Simulation summary

[GGA-PBEsol] V6Mo [R-3], (11-20) surface, 16.7 Å film: surface energy = 3.14 J/m²
[r2SCAN meta-GGA] CV2 [Pbcn, no. 60], (001) slab, 12.5 Å slab: surface energy = 3.34 J/m²
[r²SCAN+D3(BJ)+SOC] AlCuMo2Ru4 [R-3m, no. 166], (11-20) slab, 6.4 Å slab (remark: doubtful: it includes the strain energy of another functional's geometry): surface energy = 3.16 J/m²
[r2SCAN meta-GGA] Fe2Ni6Pd [C2/m, no. 12], (001) slab, 7.1 Å slab (remark: doubtful: it includes the strain energy of another functional's geometry): surface energy = 2.73 J/m²